DFT results

Cd3BeS4 (I-42m), Cd on S's site, in the growth that favours it most | r2SCAN with HSE06 band edges | formation energy with Fermi level at valence band top (charge +2): -1.29 eV | formation energy with Fermi level at valence band top (charge +1): 0.53 eV | formation energy with Fermi level at valence band top (charge 0): 2.66 eV | formation energy with Fermi level at valence band top (charge -1): 5.54 eV | formation energy with Fermi level at valence band top (charge -2): 9.01 eV
Ruddlesden–Popper NaNdTiO₄ (P4/nmm), Na_Nd, in the growth that favours it most | r2SCAN with HSE06 band edges (remark: The perfect crystal gains by a distortion that a defect or a carrier set off in another calculation, so it is probably unstable at 0 K, and these numbers are for the undistorted form) | formation energy with Fermi level in mid gap: 1.07 eV